Simulation summary

Task: estimate the RPBE//r2SCAN+rVV10 result for the etch step (*O)2SiF2 + CF3(g) → (*O)SiF2• + *OCF3 (CF3• breaking the Si-O back bond, from the O side; once the site has reacted with 1 HF) on amorphous SiO2 with 4.1 F per nm² (at a site where one Si atom starts bonded to F at 1.56, F at 1.57, O at 1.60, O at 1.60 Å, 1.45 nm² cell) (remark: not checked against measurements; a structure isn't fully relaxed; one patch of a glass that a learned potential made; one site of one small amorphous model; the surface is metastable, as it has a lower form).
Answer: reactant adsorption energy before reaction (negative means binding) 0.27 eV and energy of the product relative to the separated reactants 1.62 eV

Q: What does r2SCAN+rVV10 give for the reaction O-H* + GaMe3 → O-GaMe2* + CH4 (first ligand exchange) on chlorinated α-Al2O3(0001) (terminal Cl: 5.1 per nm², bridging OH: 5.1 per nm²) (1.37 nm² cell) (remark: not checked against measurements)?
A: The reactant adsorption energy (negative if bound) is -0.46 eV.

Q: What does ωB97M-V//r2SCAN+rVV10 give for the reaction N-H* + Cu(acac)2 → N-Cu(acac)* + Hacac (first ligand exchange) on β-Si3N4(0001) terminated with 6.0 NH2 and 6.0 NH groups per nm² (1.50 nm² cell) (remark: not checked against measurements)?
A: The reactant adsorption energy (negative if bound) is -1.19 eV, the net reaction energy including product desorption, from separated reactants to separated products is 0.53 eV, the energy of the separated products relative to the separated reactants, at the best site found is 0.01 eV, the reaction energy excluding product desorption (separated reactants to adsorbed products) is -0.23 eV and the desorption energy E_des (gaseous product) is 0.76 eV.

Q: What does rev-vdW-DF2//r2SCAN+rVV10 give for the reaction O-In(NMe2)2* + H2O → O-In(NMe2)(OH)* + HNMe2 (co-reactant's ligand exchange; following O-H* + In(NMe2)3 → O-In(NMe2)2* + HNMe2; the grafted In is bonded to one O and one OH of the surface) on hydroxylated wurtzite ZnO(0001), with 5.6 bridging OH per nm² (1.08 nm² cell) (remark: not checked against measurements; the polar slab has an unscreened field; the reference surface relaxed to a lower form)?
A: The reactant adsorption energy (negative if bound) is -1.15 eV, the net reaction energy including product desorption, from separated reactants to separated products is 0.14 eV, the energy of the separated products relative to the separated reactants, at the best site found is -0.35 eV, the reaction energy excluding product desorption (separated reactants to adsorbed products) is -1.10 eV and the desorption energy E_des (gaseous product) is 1.24 eV.

Q: What does RPBE//r2SCAN+rVV10 give for the reaction Ge-H* + ZnEt2 → Ge-Et* + ZnHEt (ligand's swap with surface hydrogen) on 2×1-reconstructed Ge(100) with each dimer atom terminated by one H (1.28 nm² cell) (remark: not checked against measurements)?
A: The reactant adsorption energy (negative if bound) is 0.48 eV, the net reaction energy including product desorption, from separated reactants to separated products is 0.01 eV, the energy of the separated products relative to the separated reactants, at the best site found is 0.06 eV, the reaction energy excluding product desorption (separated reactants to adsorbed products) is 0.27 eV and the desorption energy E_des (gaseous product) is -0.26 eV.

Task: estimate the r2SCAN+rVV10 result for the reaction Si-H* + GaEt3 → Si-Et* + GaHEt2 (ligand's swap with surface hydrogen) on dimerized silicon (100)-(2×1) with one Si–H bond per dimer atom (1.18 nm² cell) (remark: not checked against measurements).
Answer: E_ads before reaction (negative = bound) -0.63 eV, reaction energy after byproduct desorption, relative to the separated reactants -0.21 eV, E(separated products) − E(separated reactants) at the best site found -0.27 eV, energy change on going from infinitely separated reactants to surface-bound products, before any desorb -0.66 eV and desorption energy of the gaseous byproduct 0.45 eV

Task: estimate the HSE06-D3(BJ)//r2SCAN+rVV10 result for the reaction O-H* + ZrBr4 → O-ZrBr3* + HBr (first ligand exchange) on hydroxylated HfO2(-111) of the monoclinic phase, with 2.3 terminal and 2.3 bridging OH groups per nm² (1.31 nm² cell) (remark: not checked against measurements; includes a rearrangement of the surface; other bonds change too).
Answer: E_ads before reaction (negative = bound) -3.43 eV

Task: estimate the ωB97M-V//r2SCAN+rVV10 result for the reaction B(C2H5)3(g) + NH2* → NH(B(C2H5)2)* + C2H6(g) (exchange with a surface group; the two bonds swap partners) at a surface Ga atom on GaN (10-10) surface, otherwise clean (a neighbouring N bears H, 1.32 nm² cell) (remark: not checked against measurements).
Answer: reactant adsorption energy (negative if bound) -1.73 eV, net reaction energy including product desorption, from separated reactants to separated products -1.67 eV, reaction energy excluding product desorption (separated reactants to adsorbed products) -2.18 eV and desorption energy E_des (gaseous product) 0.50 eV

Q: What does rev-vdW-DF2//r2SCAN+rVV10 give for the reaction O-H* + Ti(NMe2)4 → O-Ti(NMe2)3* + HNMe2 (first ligand exchange) on hydroxylated hexagonal La2O3(0001), with 10.0 OH per nm² (1.20 nm² cell) (remark: not checked against measurements)?
A: The reactant adsorption energy (negative if bound) is -1.03 eV, the net reaction energy including product desorption, from separated reactants to separated products is -1.36 eV, the energy of the separated products relative to the separated reactants, at the best site found is -1.64 eV, the reaction energy excluding product desorption (separated reactants to adsorbed products) is -1.54 eV and the desorption energy E_des (gaseous product) is 0.17 eV.

Task: estimate the rev-vdW-DF2//r2SCAN+rVV10 result for the reaction SiH4(g) → SiH3* + H* (dissociative adsorption) at two atoms of one trimer (bare As and bare As) on (2×2) reconstruction of clean InAs(111)B (1.92 nm² cell) (remark: not checked against measurements).
Answer: reactant adsorption energy (negative if bound) -0.26 eV

Task: estimate the r2SCAN+rVV10 result for the etch step *GaCl + Cl2(g) → *GaCl-Cl + Cl (on 1 P), where Cl is shared with Ga (Cl2 splitting its Cl-Cl bond; once the site has reacted with 1 Cl2) on GaP(110) (clean surface) (1.25 nm² cell) (remark: not checked against measurements).
Answer: E_ads of the reactant (negative if bound) -0.60 eV and energy change on forming the product from the separated reactants -2.17 eV

Task: estimate the RPBE//r2SCAN+rVV10 result for the reaction W(CO)6 → W(CO)5* + CO* (dissociative adsorption) on clean aluminum (111) surface (1.10 nm² cell) (remark: not checked against measurements).
Answer: reactant adsorption energy (negative if bound) 0.19 eV, E(product) − E(separated reactants) 1.44 eV and energy change from the separated reactants to the product, at the best site located 0.66 eV